HgCdS2 (Pmc21) | GW (G₀W₀@PBEsol) | calculated band gap: 0.78 eV
zinc silicon nitride (R3m), at 20 GPa | TASK | calculated band gap: 1.80 eV
NiV5 (P2/m) | DFT-HSE06 | calculated band gap: 0.00 eV
GaInSSe (P63mc), +0.75% shear strain between [1-100] and [0001] | HSE06+D3 | calculated band gap: 1.65 eV
Ga2Fr2P2O (C2/m) | r2SCANh | calculated band gap: 1.94 eV
InAu3Sc4 (R-3m) | LDA+SOC | calculated band gap: 0.00 eV
InCu2 (Cmcm), +1% biaxial strain in the (001) plane | DFT-HSE06 | calculated band gap: 0.00 eV
CrIr3 (P2/m) | PBEsol+DMFT (remark: not the ground state) | calculated band gap: 0.00 eV
Sn3S4Se2 (P3m1) | LDA (VWN) | calculated band gap: 0.72 eV
Al3La2Ge (P-6m2), on the lattice of Sr2Al3Ge | DFT-HSE06 | calculated band gap: 0.00 eV
B2CO (I-42d) | GW (G₀W₀@HSE06) | calculated band gap: 4.98 eV
Al2Ga2P3Sb (R3m) | DFT-HSE06 | calculated band gap: 0.82 eV